ScAuZn [Cmcm], on the lattice of ScPdZn / PBEsol / density of states within about 0.2 eV of the Fermi level 0.430 states/eV per atom
W4Ta [C2/m] / LDA / density of states within about 0.2 eV of the Fermi level 0.385 states/eV per atom
ordered PtGe0.5Si0.5 [P2_1/m] / MS2 / density of states within about 0.2 eV of the Fermi level 0.253 states/eV per atom
Sb2Al3As5 [R3m] / rSCAN / density of states within about 0.2 eV of the Fermi level 0.261 states/eV per atom
InAl2As2Bi [P3m1], keeping the InAl2As2Sb lattice / r2SCAN / density of states within about 0.2 eV of the Fermi level 0.107 states/eV per atom / shear modulus (Hill average) 25.68 GPa / Young's modulus (Hill average) 67.59 GPa / elastic constant C11 96.15 GPa / elastic constant C12 42.71 GPa / elastic constant C13 38.16 GPa
ZrN (zirconium nitride) [P6_3/mmc], -3% (0001) biaxial strain / optB88-vdW / density of states within about 0.2 eV of the Fermi level 0.298 states/eV per atom
Ni3Ag3Sn2 [Amm2], -2% biaxial strain in the (001) plane / AM05 / density of states within about 0.2 eV of the Fermi level 0.588 states/eV per atom
WZrS3Se [P3m1] / GFN1-xTB (tight binding) (remark: doubtful: it relaxed to a cell whose proportions differ from the given one's by over 8%) / density of states within about 0.2 eV of the Fermi level 0.247 states/eV per atom / shear modulus (Hill average) 23.68 GPa / Young's modulus (Hill average) 62.37 GPa / elastic constant C11 144.3 GPa / elastic constant C12 53.43 GPa / elastic constant C13 17.67 GPa